DFT results

We ran r²SCAN on an O atom (bonded to 1 In and 2 Ga; 3.63 Å from the defect) at interstitial H (charge +1; as a hydroxyl; nearest metals Ga at 2.4 Å, In at 2.5 Å, Ga at 2.6 Å, In at 2.7 Å and Ga at 2.8 Å) in amorphous InGaO_x (In/Ga = 1/2) (remark: such values missed their lab check; a learned potential made the glass) and found that its ¹⁷O C_Q is 5.37 MHz and its asymmetry ηQ of the quadrupole coupling tensor is 0.86. When cleavage of hydrogen from surface-bound C2H6, with C2H5 and H both staying adsorbed, on NbSi2(10-12) terminated by silicon is calculated with optB88-vdW//rev-vdW-DF2 (remark: the same calculation in rev-vdW-DF2 missed its lab check), the forward activation barrier from the adsorbed reactant is 1.17 eV and the Ea,app (from the gas-phase reactant) is 0.89 eV. We ran rev-vdW-DF2//r2SCAN+rVV10 on the etch step *OH + *OH → *O + H2O(g) (H2O forming from OH and a neighbouring OH; once the site has reacted with 2 HBr) on bare monoclinic ZrO2(-111) (1.33 nm² cell) (remark: not checked against measurements; a higher saddle may lie on the way; the initial surface may have a lower form; the saddle covers only a later part of the step) and found that its activation energy barrier is 1.16 eV. We ran ωB97M-V//ωB97X-D3(BJ) on the gas-phase dissociation SiCl(NHMe)⁺ → SiCl + NHMe⁺ (rearranged) (remark: not checked against measurements) and found that its D(0 K) is 1.47 eV. When the reaction O-H* + HfCp(OMe)3 → O-Hf(C5H5)(OMe)2* + MeOH (HfCp(OMe)3 = (cyclopentadienyl)trimethoxohafnium) on a-Ta2O5 with a surface OH coverage of 4.7 per nm² (in-plane cell area 1.27 nm²) is calculated with HSE06-D3(BJ)//r2SCAN+rVV10 (remark: not checked against measurements; one patch of a glass that a learned potential made; the slab has a lower form), the reaction energy to the adsorbed products, relative to the separated reactants is -2.11 eV, the overall reaction energy, separated reactants to separated products is -1.07 eV and the desorption energy of the gaseous by-product is 1.04 eV. When the gas-phase reaction AlCl2(OEt) → AlHCl2 + MeCHO is calculated with CCSD(T)//PBE0-D3(BJ) (remark: not checked against measurements), the enthalpy change of the reaction at 298 K is 192.4 kJ mol⁻¹. We ran r2SCAN+rVV10 on one Sn atom on free-standing monolayer h-BN with a four-atom hole (one B and its three neighbours) (where it lands, in a periodic sheet of 68 atoms) and found that its absolute HOMO level on the vacuum scale, atom side is -3.86 eV and its LUMO level, with the atom-side vacuum level as zero is -2.78 eV. We ran r2SCAN with semicore states on a Zn atom (bonded to 4 O at 1.91 to 2.01 Å) (the higher in coupling of 2 such) in amorphous InZnO_x (In/Zn = 1/5) (sample 2, generated by quenching, no defect introduced) (remark: such values missed their lab check; a learned potential made the glass) and found that its ⁶⁷Zn quadrupolar coupling constant C_Q is 16.7 MHz.